First-principles data

compound & symmetry & theory & result \\
\hline
Cu3V(PO4)4 & Pm, #6 & r2SCAN meta-GGA & magnetic moment per atom 0.08 μB/atom \\
C5H4Cl2Cu3N3 & P21/m & r2SCAN+rVV10 & conduction-band effective mass 3.20 m_0 \\